Calculated properties

We ran hybrid DFT (HSE06) on an iridium-on-titanium substitution (IrTi) in antiferrodistortive strontium titanium oxide (charge +2, spin 3/2, about C1 symmetry, nucleus: Ir with 6 O at 1.89 to 1.92 Å, part of the defect and with the most spin) (remark: transition-metal guests' couplings missed their lab check; much of the isotropic part may be the PAW potential's error; the PAW potential made test molecules' isotropic parts too large; some of the distortion may be the host's own; the orbital term is left out, and may be large; the isotropic part lacks core polarization; in a test radical the isotropic part was over 25% off the all-electron value) and found that its principal ¹⁹³Ir hyperfine coupling constant (smallest in magnitude) is -74.6 MHz, its intermediate-magnitude principal value of the ¹⁹³Ir hyperfine tensor is -74.7 MHz and its principal ¹⁹³Ir hyperfine coupling constant (largest in magnitude) is -74.8 MHz.